{"formula": "LiCo₁₅(TeO₃)₈F₁₆", "sg": "#1", "xc": "r²SCAN+U", "V/N [Å³ per atom]": 12.5}
{"formula": "Zn₄In₅Ga₃S₁₆", "sg": "#166", "xc": "r2SCAN meta-GGA", "shear modulus μ [GPa]": 34, "E [GPa]": 90}
{"formula": "Fe₅GaAl₂", "sg": "#139", "case": "(321)-oriented surface", "xc": "r2SCAN meta-GGA", "surface energy σ [J/m²]": 1.85}
{"formula": "LaBi₁₀AuTa₄O₂₈", "sg": "#1", "xc": "r2SCAN meta-GGA", "shear modulus μ [GPa]": 57, "E [GPa]": 143}
{"formula": "Ba₂CdS₂F₂", "sg": "#137", "case": "(112)-oriented surface", "xc": "r2SCAN meta-GGA", "surface energy σ [J/m²]": 0.50}
{"formula": "Ba₄La₂Cu₄Ta₂O₁₇", "sg": "#123", "xc": "r2SCAN meta-GGA", "shear modulus μ [GPa]": 84, "E [GPa]": 212}
{"formula": "BeTiN₂", "sg": "#62", "case": "neutral nitrogen vacancy, nitrogen chemical potential at its upper limit", "xc": "r2SCAN meta-GGA", "formation energy [eV]": 3.33}
{"formula": "Ni₂Pt₉CuZn₃Al", "sg": "#123", "case": "(001)-oriented surface", "xc": "r2SCAN meta-GGA", "surface energy σ [J/m²]": 1.81}
{"formula": "La₂Ni₂Se", "sg": "#166", "xc": "r2SCAN meta-GGA", "formation enthalpy [eV atom⁻¹]": -1.06}
{"formula": "Hf3GeSi2O12", "sg": "C2/c", "case": "interstitial Ni", "xc": "r²SCAN, against HSE06's band edges", "donor energy level below the bottom of the conduction band [eV]": 2.02, "acceptor level above the VBM [eV]": 4.98, "deepest defect transition level, from the nearer of the VBM and CBM [eV]": 2.82}
{"formula": "ThCoGe₂", "sg": "#63", "xc": "r2SCAN meta-GGA", "density [g/cm^3]": 9.64, "formation energy ΔEcp relative to the most competing phases [meV atom⁻¹]": 43, "crystal binding energy relative to isolated atoms [eV atom⁻¹]": 5.20, "density of states at the Fermi level [per eV per atom]": 0.28}
{"formula": "Ni₅Si₄", "sg": "#11", "xc": "r2SCAN meta-GGA", "V/N [Å³ per atom]": 11.9}